Calculations on Sc substituting for vanadium (Sc_V) in VN (vanadium mononitride) (P-6m2, #187) with optB86b-vdW on r²SCAN geometries (remark: not checked against measurements) yield a solution energy of Sc relative to bulk Sc and bulk V of 1.03 eV.
With r2SCAN, we obtain for one B atom captured by the V monovacancy in V2N (divanadium nitride) (P-31m, #162) (relative to the defect-free crystal, B adjacent to 1 N, B2H6 as B source and H2 as by-product, pure V as reservoir for the removed V) (remark: not checked against measurements) a solution energy without ZPE correction of 3.19 eV and a dissolution energy including zero-point vibrational energy of 2.86 eV.
Calculations on one H2O molecule in amorphous Nb2O5 network (at the minimum-energy site of one simulation cell, centre 2.34 Å from the closest atom of the guest-free glass, closest contact H···O = 1.72 Å) with rev-vdW-DF2 on r²SCAN+rVV10 geometries (remark: not checked against measurements; a learned potential made the glass; for the intact gas, which may also react with the glass) yield a binding energy of the dissolved species in the host (free gas as zero, negative if bound) of -1.10 eV.
Calculations on Au substituting for Al (AuAl) in PtAl2 (platinum dialuminide) (Fm-3m, #225) with r2SCAN (remark: not checked against measurements) yield a solution energy of Au relative to bulk Au and bulk Al of 1.45 eV.